diamond cubic Si in Fd-3m, Sn on Si's site next to interstitial Ni, charge +1, spin 1/2, about Cs symmetry, nucleus: Ni with 5 Si at 2.26 to 2.38 Å and 1 Sn at 2.52 Å, part of the defect and with the most spin by HSE06 (remark: not checked against measurements; sensitive to the k-mesh) -> ⁶¹Ni quadrupole coupling constant -24.5 MHz, η_Q 0.16
tetragonal SrTiO3 in I4/mcm, Ni on Ti's site, charge -2, spin 1, about C4h symmetry, nucleus: Ni with 6 O at 2.04 Å, part of the defect and with the most spin by HSE06 (remark: not checked against measurements; some of the distortion may be the host's own) -> ⁶¹Ni quadrupole coupling constant -0.02 MHz
zinc-blende SiGe, Ni_Si, an ordered alloy, charge -2, spin 1, about C3v symmetry, nucleus: Ni with 4 Ge at 2.33 Å, part of the defect and with the most spin by r2SCAN on HSE06 geometries (remark: not checked against measurements) -> ⁶¹Ni quadrupole coupling constant -34.8 MHz
corundum (aluminium oxide), Ni_Al, charge -1, spin 1, about C3 symmetry, nucleus: Ni with 6 O at 1.98 to 2.07 Å, part of the defect and with the most spin by PBEsol on HSE06 geometries (remark: not checked against measurements) -> ⁶¹Ni quadrupole coupling constant -0.98 MHz